r2SCAN gives Mg21Ta10N30 (space group P1, No. 1) a formation energy of -1.3 eV per atom. r2SCAN predicts that Ti5CuAu2 (space group P4/mmm, No. 123) has a formation energy of -0.2 eV per atom. r2SCAN predicts that Hf2C (space group P-3m1, No. 164) has a formation energy of -0.7 eV per atom. r2SCAN+U gives CaNi3O6 (space group P63/m, No. 176) a formation energy of -1.4 eV per atom. r2SCAN+rVV10 gives RhSeCl (space group R3m, No. 160) a formation energy of -0.8 eV per atom. HSE06+D3 predicts that Ga2TeSe (space group R3m, No. 160) has a formation energy of -0.5 eV per atom. r2SCAN gives ZnCo2S4 (space group Fd-3m) a formation energy of -0.6 eV per atom. r2SCAN predicts that ZrZn (space group Pm-3m) has a formation energy of -0.3 eV per atom. HSE06 predicts that Ag4Au2Ga3Al3O12 (space group C2/m, No. 12) has a formation energy of -1.6 eV per atom. r2SCAN predicts that In2(CN2)3 (space group Pnnm, No. 58) has a formation energy of 0.0 eV per atom. r2SCAN+rVV10 predicts that AgInS2 (space group Pna21) has a formation energy of -0.6 eV per atom. r2SCAN gives Pd5AuSn2 (space group Immm, No. 71) a formation energy of -0.4 eV per atom. r2SCAN predicts that Mg3Ga10Sn3P16 (space group P-43n, No. 218) has a formation energy of -0.5 eV per atom. r2SCAN predicts that Pd4HgZn2Bi (space group I4/mmm, No. 139) has a formation energy of -0.3 eV per atom. r2SCAN+rVV10 gives Ca2FeGaO6 (space group P21/c, No. 14) a formation energy of -2.4 eV per atom. r2SCAN gives Fe6AlTe3 (space group Cmcm) a formation energy of 0.1 eV per atom.